* CuNbMoO<sub>6</sub> in Cm: r2SCAN formation energy -2.1 eV/atom